Computed values

## alpha-quartz SiO2, substitutional C impurity at the O site neighboring a substitutional B impurity at the Si site (C_O–B_Si), charge 0, spin 1/2, about C1 symmetry, nucleus: O with 1 B at 1.35 Å and 1 Si at 1.61 Å, 2.46 Å from the atom with the most spin
PBEsol on HSE06 geometries results
isotropic ¹⁷O hyperfine constant A_iso: -22.3 MHz
¹⁷O dipolar hyperfine coupling T (A∥ = a_iso + 2T): -2.38 MHz
¹⁷O C_Q: -4.95 MHz
Voronoi spin population of the atom: 0.018 electrons

## 4H-SiC (P63mc), Co migration by the interstitial mechanism, path: the lowest for long-range travel within one plane, charge 0
r²SCAN results
remark: the supercell may bias an open shell's anisotropy; a doubtful electronic state; not checked against measurements
diffusion barrier at -1.5% volume change under isotropic (hydrostatic) strain: 1.986 eV
diffusion barrier at +1.5% volume change under isotropic (hydrostatic) strain: 1.730 eV
E_m at +2% biaxial (001) in-plane strain: 1.464 eV
diffusion barrier for the most favourable orientation under uniaxial [100] loading, strain -1%: 1.833 eV
diffusion barrier for the most favourable orientation under uniaxial [100] loading, strain +1%: 1.726 eV

## adsorbed B2H6 on Si(111):CH3 with every surface Si site bearing one CH3, associative (non-dissociative) adsorption at 0.87 nm⁻²
r2SCAN+rVV10 results
Bader charge on the adsorbate (net, positive for electron loss): -0.01 e
ΔE_vac on adsorption: 0.01 eV

## AlH3 adsorbed on the Al-terminated (110) surface of γ-TiAl
detailed balance with unit sticking on r2SCAN+rVV10//rev-vdW-DF2 results
remark: the same calculation in rev-vdW-DF2 missed its lab check on binding energies; the slab's lower magnetic state isn't used
log10 of the thermal desorption rate constant k_des in s⁻¹ at 200 °C: -7.4
log10 of the thermal desorption rate constant k_des in s⁻¹ at 300 °C: -3.3
log10 of the thermal desorption rate constant k_des in s⁻¹ at 400 °C: -0.4

## substitutional In on the W site in freestanding 2H-WSe2 monolayer
rev-vdW-DF2 results
remark: not checked against measurements
formation energy when neutral (from solid In and bcc W): 4.11 eV

## the aqueous cleavage of the Si-C bond of Si(OH)3-CH3 (a cluster model of a low-k organosilicate) by NH2O⁻, 3 further explicit waters, etchant at 1 mol/L, associative path
ωB97M-V/SMD//B3LYP-D4 results
remark: this method missed its lab check
ΔE_elec of the reactant complex vs. separated reactants: -83.9 kJ mol⁻¹
electronic energy of the first transition state (Si-O bond formation) relative to the separated reactants: -40.7 kJ mol⁻¹
electronic energy change on forming the intermediate adduct from the isolated reactants: -56.4 kJ mol⁻¹
E_elec(TS2, Si–C breaking and H transfer) − E_elec(separated reactants): 71.8 kJ mol⁻¹
product complex (PC) electronic energy relative to infinitely separated reactants: -152.1 kJ mol⁻¹

## gaseous Sn(NMe2)3(OH)
PBE0-D3(BJ) results
closest Sn-N separation between the central atom and its ligands: 2.004 Å
longest Sn–N coordination distance at the Sn center: 2.021 Å
Sn-O bond distance, center to ligand: 1.973 Å
IAO atomic charge at the Sn centre: 1.57 e
q_Bader(Sn), central atom: 2.24 e

## Mn-doped m-Hf0.5Zr0.5O2 (P21/c), 3.12 cat% Mn, with 1.56% compensating O vacancies, stress-free, Zr16Hf15MnO63 SQS supercell, one configuration
PBEsol results
average clamped static dielectric constant: 19.3
smallest principal static relative permittivity, strain-clamped: 16.2
median principal value of the static relative permittivity tensor, constant strain: 20.1
maximum principal value of the clamped static dielectric tensor (constant strain): 21.7